## SnGeTe2 [Pm], (010) surface, ending in half a plane of SnTe over GeTe, from the bulk band edges
r2SCAN+rVV10 results
ionisation energy: 4.2 eV

## InSiS3 [C2/m], F atom occupying a S lattice site, 4i, frac. coords. 0.31 0 0.11, growth conditions minimizing the defect's E_form
r2SCAN+rVV10 with HSE06 band edges results
formation energy at the VBM for charge state +1: -0.78 eV
formation energy at the VBM for charge state 0: 0.98 eV
formation energy at the VBM for charge state -1: 2.82 eV

## Sb1.75Rh0.25Te3 [R-3m], random alloy
hybrid DFT (HSE06) results
calculated band-gap energy: 0.5 eV

## ZnGaInO4 [P2/m], complex of a N atom occupying an O lattice site and a Mg atom occupying a Zn lattice site, modeled as an ordered alloy
DFT (r2SCAN) results
metastable (3+/2+) defect level above the top of the valence band: -0.12 eV

## LiCa2C3H [P4/mbm], excess electron self-trapped as a small polaron
DFT (r2SCAN) results
remark: no self-trapped carrier was found
energy gain of the trapped state over the delocalized state: 0.00 eV

## wurtzite GaAs, Si atom occupying a Ga lattice site
hybrid DFT (HSE06) results
(1+/0) defect level above the top of the valence band: 1.34 eV
(1+/0) defect level below the bottom of the conduction band: 0.00 eV
lab value: GaAs (F-43m): defect level below the conduction band = 5.8 meV (for Si, donor), defect level below the conduction band = 0.006 eV (for Si, simple donor)

## diamond cubic Si [Fd-3m], interstitial H next to interstitial H
hybrid DFT (HSE06) results
E_bind (energy cost of separating the pair) for Fermi level at the valence band maximum: 0.42 eV
E_bind (energy cost of separating the pair) for Fermi level in the middle of the gap: 1.57 eV
E_bind (energy cost of separating the pair) for Fermi level at the conduction band minimum: 1.32 eV
E_bind (energy cost of separating the pair) for neutral defects: 2.32 eV

## LaB2C2 [P4/mbm], (001) surface, ending in half a plane of La over B2C2
DFT (r2SCAN) results
azimuthally averaged tensile surface stress: 1.6 N/m

## Hg2MgS3 [Cmc21], vacancy on the S sublattice, Wyckoff position 8b at (0.16, 0.33, 0.88)
hybrid DFT (HSE06) results
(2+/0) defect level above the top of the valence band: 1.19 eV
(2+/0) defect level below the bottom of the conduction band: 0.56 eV

## Sr2BaF6 [I4/mmm], vacancy on the F sublattice, Wyckoff position 4d (0, 0.5, 0.25)
DD-RSH-CAM results
remark: further charges may be stable
(1+/0) defect level above the top of the valence band: 10.01 eV
(1+/0) defect level below the bottom of the conduction band: 2.48 eV
(0/1-) defect level above the top of the valence band: 11.36 eV
(0/1-) defect level below the bottom of the conduction band: 1.12 eV

## MoO(HSO4)(SO4) [P21/c], (100) surface, ending in O over O and S
r2SCAN+U+rVV10 results
sphere-integrated magnetic moment of the topmost molybdenum atoms: 0.42 μB

## Nb6LiCl19 [Pmma], vacancy on the Li sublattice
r2SCAN+rVV10 with HSE06 band edges results
no. of unpaired e⁻ (charge 0): 1
no. of unpaired e⁻ (charge -1): 0.00

## MoN [P63/mmc], isolated Co impurity
DFT (r2SCAN) results
remark: it replaces Mo
dissolution energy at saturation: 0.65 eV
volume change ΔV: -1.6 Å³ per solute atom
magnetic moment of the solute atom: 2.0 μB

## Ba2TiVO6 [I4/mmm], (110) surface, ending in Ba2O2 over TiVO4 and, on the other side, ending in TiVO4 over Ba2O2
r2SCAN+U results
mean specific surface energy: 1.00 J m-2
occupied surface-state level above the bulk VBM: 0.49 eV
mean tensile surface stress τ (in-plane average): -0.1 N/m

## spinel ZnGa2O4 [Fd-3m], (111) surface, ending in half a plane of Ga over Zn, from the bulk band edges
DFT (r2SCAN) results
electron affinity: 2.3 eV

## CoNaCs2Cl6 [Immm], Na vacancy migration, ion charge: 1, path: the easiest
r2SCAN+U+rVV10 on a learned potential's paths results
diffusion barrier: 1.26 eV